DFT results

Task: estimate the r²SCAN result for an In atom (neighbours O at 2.09, 2.17, 2.19 and 2.22 Å; H at 1.74 Å; nearest metal In at 3.27 Å; 1.74 Å from the defect) at interstitial H (charge -1; as H on metal; nearest metals In at 1.7 Å, In at 2.0 Å, In at 3.1 Å, In at 3.5 Å and Ga at 3.7 Å) in amorphous 10:1:1 indium-gallium-zinc oxide (remark: such values missed their lab check, which had only other elements; a learned potential made the glass; usually not the lowest form at this charge).
Answer: quadrupole coupling C_Q of ¹¹⁵In -279 MHz and field-gradient asymmetry η 0.23

Q: What does LAK on r2SCAN geometries give for an In atom (bonded to 6 O at 2.13 to 2.30 Å) in amorphous 4:1:1 indium-gallium-zinc oxide (defect-free quenched configuration #7) (remark: such values missed their lab check, which had only other elements; a learned potential made the glass)?
A: The quadrupole coupling C_Q of ¹¹⁵In is 140 MHz.